PBE+D3(BJ) gives P on the Se site (P_Se) (site 3 of 7) in ordered MoS0.25Se1.75 [P3m1, #156] (substitution level 1/21) (remark: doubtful) a net spin magnetic moment per cell of 0.114 Bohr magnetons and a maximum local spin moment of 0.019 Bohr magnetons.
PET-MAD-S 1.6 (machine-learned potential) gives the (11-20) facet of Ga2NAs [P3m1, #156] (5.4 Å thick film) a surface energy per unit area of 0.39 J/m2.